Ni2Mn3O8 (space group C2/m) by r2SCANh → calculated Eg (direct) 2.75 eV, D_calc 5.36 g/cm^3, ΔE vs. competing phases 32 meV/atom
La2C (space group R-3m, no. 166) by Meep, on r2SCAN → image contrast of the mask's dense lines 94.6 %, mask's best-focus shift between two pitches 9.7 nm
ScRe2 (space group P63/mmc, no. 194) by r²SCAN → D_calc 13.50 g/cm^3, ΔE vs. competing phases -176 meV/atom, E_coh per atom 6.65 eV/atom, density of states at the Fermi energy 0.65 per eV per atom
KSr8 (space group I4/mmm, no. 139) by r²SCAN (remark: the magnetic order is undecided) → net spin moment 0.22 μB per atom
Pt (space group Fm-3m) by r²SCAN → rigidity modulus 50 GPa, Young's modulus of elasticity 142 GPa [measured: shear modulus 60.9 GPa (fcc), Young's modulus 171 GPa (298 K, commercially pure)]
Pb2EuI6 (space group P-31m, no. 162), temperature: 300 by Boltzmann equation in r2SCAN+rVV10 (remark: without scattering by spins) → average κ_lat (r2SCAN+vdW, 300 K) 0.681 W m-1 K-1, lowest principal lattice thermal conductivity at 300 K from the phonon Boltzmann equation with r2SCAN force constants 0.36 W m-1 K-1, κph anisotropy ratio (max/min, 300 K, r2SCAN-BTE) 2.33
KGeIO6 (space group P312) by HSE → calculated E_gap 4.79 eV
Ti3MoAl2 (space group P-3m1, no. 164) by linear response in r2SCAN → electron-phonon coupling parameter λel-ph 0.17
Zn2InGaO5 (space group P63/mmc, no. 194) by r²SCAN → net spin moment 0.00 μB per atom
Ti4V3(104) surface (space group P21/m, no. 11) by r²SCAN → surface energy γ 2.05 J/m^2
ordered ZnSnSb1.5P0.5 (space group C2, no. 5) by r2SCAN+rVV10 → bulk elastic modulus 55 GPa
CuSb(10-10) surface (space group P63/mmc, no. 194) by r2SCAN+rVV10 → vacuum work function 4.53 eV